| Compound | Symmetry | System | Method | Remark | Result |
|---|---|---|---|---|---|
| CuIn<sub>5</sub>O<sub>8</sub> | F-43m | neutral In vacancy (6-fold site), 28-atom supercell | PBEsol+D3(BJ) | doubtful | mean density of states in a window of roughly ±0.4 eV centred on E<sub>F</sub> 0.428 states/eV per atom |
| WC-type MoN | P-6m2 | - | PBE | - | mean density of states in a window of roughly ±0.4 eV centred on E<sub>F</sub> 0.566 states/eV per atom |
| WZrSeTe<sub>3</sub> | P3m1 | neutral W vacancy, 24-atom supercell | rVV10 | - | mean density of states in a window of roughly ±0.4 eV centred on E<sub>F</sub> 0.665 states/eV per atom |
| rhodium metal | Fm-3m | substitutional Fe, 12.5% Fe-doped | r²SCAN | - | mean density of states in a window of roughly ±0.4 eV centred on E<sub>F</sub> 1.083 states/eV per atom; spin polarisation near the Fermi level 3.36 %; net spin magnetic moment per cell 4.659 Bohr magnetons; maximum local spin moment 3.474 Bohr magnetons |
| Sr2In2GaPb | P3m1 | neutral Pb vacancy, 24-atom cell | PBE | - | mean density of states in a window of roughly ±0.4 eV centred on E<sub>F</sub> 0.538 states/eV per atom |
| Ge<sub>2</sub>SiC | P-4m2 | neutral C antisite on the Si site, 32-atom supercell | r²SCAN | - | mean density of states in a window of roughly ±0.4 eV centred on E<sub>F</sub> 0.047 states/eV per atom |
| Ge<sub>7</sub>C | P-43m | - | PBE | - | mean density of states in a window of roughly ±0.4 eV centred on E<sub>F</sub> 0.131 states/eV per atom; VRH shear modulus G 48.76 GPa; E<sub>Hill</sub> 119.8 GPa; ω<sub>max</sub>(Γ) of the simulation cell 481.4 cm⁻¹; enthalpy of mixing ΔH<sub>mix</sub> with respect to pure Fd-3m carbon and Fd-3m germanium 304.0 meV/atom; polycrystalline Poisson's ratio ν (Hill average) 0.228 |
| Ni<sub>3</sub>Ga | Pm-3m | Bi atom occupying a Ga lattice site, 1-in-8 replacement | LDA | - | mean density of states in a window of roughly ±0.4 eV centred on E<sub>F</sub> 0.943 states/eV per atom; net spin magnetic moment per cell 0.003 Bohr magnetons; maximum local spin moment 0.000 Bohr magnetons |
| Ca4AlBi | P4mm | Y substituting for Ca (5-fold site), 1 in 16 | LAK | doubtful | mean density of states in a window of roughly ±0.4 eV centred on E<sub>F</sub> 0.687 states/eV per atom |
| Co<sub>3</sub>Ni<sub>2</sub>Si<sub>10</sub> | R-3m | Au atom occupying a Ni lattice site, 25% Au-doped | r2SCAN+rVV10 | - | mean density of states in a window of roughly ±0.4 eV centred on E<sub>F</sub> 0.234 states/eV per atom |
| GeSi<sub>4</sub>C<sub>4</sub>Sn | P3m1 | neutral Si vacancy (site 3 of 4), 30-atom supercell | PBEsol | - | mean density of states in a window of roughly ±0.4 eV centred on E<sub>F</sub> 0.189 states/eV per atom |
| tetragonal BaNi<sub>2</sub>As<sub>2</sub> | - | P atom occupying an As lattice site, 25% P-doped | r²SCAN | - | mean density of states in a window of roughly ±0.4 eV centred on E<sub>F</sub> 0.641 states/eV per atom |
| NbMo<sub>2</sub>TaS<sub>8</sub> | P-6m2 | neutral Ta antisite on the Mo site, 36-atom supercell | PBE+D3(BJ) | doubtful | mean density of states in a window of roughly ±0.4 eV centred on E<sub>F</sub> 0.426 states/eV per atom |
| NiAs-type zirconium monotelluride | - | (11-20) face, 3.7 Å slab | PBEsol | - | mean density of states in a window of roughly ±0.4 eV centred on E<sub>F</sub> 1.189 states/eV per atom |
| CaTiB<sub>4</sub>C<sub>4</sub> | P4/m | neutral B antisite on the C site, 40-atom supercell | PBEsol | - | mean density of states in a window of roughly ±0.4 eV centred on E<sub>F</sub> 0.185 states/eV per atom |
| 1T-vanadium disulfide | P-3m1 | Te atom occupying a S lattice site, 1-in-18 replacement | r2SCAN+D3(BJ) | - | mean density of states in a window of roughly ±0.4 eV centred on E<sub>F</sub> 0.612 states/eV per atom |